Calculated properties

bond-breaking step MoO₂Cl₂* → MoOCl₂* + O* on silicon-precovered molybdenum (110), 10.7 Si nm⁻², 1.12 nm² cell
functional: rev-vdW-DF2
remark: this method missed its lab check on clean surfaces' barriers; the barrier may be too high, as the path starts above the reactants' lowest state; the saddle has no imaginary mode on a rigid slab; the surface itself rearranges
apparent activation energy relative to the gas-phase reactant: -1.38 eV
difference in gas-referenced transition-state energy between the covered and clean surfaces (covered − clean): 3.33 eV

the reaction Ru(acac)3* → Ru(CH3C(O)CHC(CH2)O)(acac)2* + H* on Ru(0001) precovered with 1.3 acac per nm², 1.59 nm² cell, acac: acetylacetonate
functional: rev-vdW-DF2
remark: this method missed its lab check on clean surfaces' barriers; any barrier to entering the layer is left out
apparent activation energy relative to the gas-phase reactant: -2.25 eV

surface reaction C₂H₂(ads) → 2 CH(ads) on Rh(111) with CHC preadsorbed at a coverage of 3.0 nm⁻², 1.01 nm² cell
functional: RPBE//rev-vdW-DF2
remark: any barrier to entering the layer is left out
apparent activation energy relative to the gas-phase reactant: -0.97 eV